With DFT-r2SCAN, we obtain for Mg1 Pd5 Se1 in P4/mmm a Re εr at 633 nm wavelength of -10 and an imaginary dielectric function ε2(633 nm) of 19.
With DFT-r2SCAN, we obtain for Ca2 Ge3 Ni4 Si1 in P4̄m2 a Re εr at 633 nm wavelength of -7.7 and an imaginary dielectric function ε2(633 nm) of 11.
Calculations on Sb1 Sn3 Y2 in I4₁/amd with DFT-r2SCAN yield a Re εr at 633 nm wavelength of -2.6 and an imaginary dielectric function ε2(633 nm) of 17.
With DFT-r2SCAN, we obtain for Cr1 Mo14 Nb1 in P4/mmm a Re εr at 633 nm wavelength of -0.50 and an imaginary dielectric function ε2(633 nm) of 34.
With DFT-r2SCAN, we obtain for Al1 Ca8 Mg2 in Imm2 a Re εr at 633 nm wavelength of -8.1 and an imaginary dielectric function ε2(633 nm) of 7.8.
With DFT-r2SCAN, we obtain for Au1 Sb1 in Cm a Re εr at 633 nm wavelength of -34 and an imaginary dielectric function ε2(633 nm) of 27.
With DFT-r2SCAN, we obtain for CaPd6Pt6 in Immm a Re εr at 633 nm wavelength of -13 and an imaginary dielectric function ε2(633 nm) of 18.
Calculations on Y3Rh2Pt in P4/mmm with DFT-r2SCAN yield a Re εr at 633 nm wavelength of -5.7 and an imaginary dielectric function ε2(633 nm) of 9.7.
With DFT-r2SCAN, we obtain for Al5 Ca1 Cu2 in Immm a Re εr at 633 nm wavelength of 9.1 and an imaginary dielectric function ε2(633 nm) of 33.
Calculations on Be1 Nb1 Pt2 in P4/mmm with DFT-r2SCAN yield a Re εr at 633 nm wavelength of -0.34 and an imaginary dielectric function ε2(633 nm) of 29.
With DFT-r2SCAN, we obtain for Cu9 Si4 Sr1 in I4/mcm a Re εr at 633 nm wavelength of 3.4 and an imaginary dielectric function ε2(633 nm) of 27.
Calculations on Ti2AgZn3 in P4/mmm with DFT-r2SCAN yield a Re εr at 633 nm wavelength of -4.9 and an imaginary dielectric function ε2(633 nm) of 18.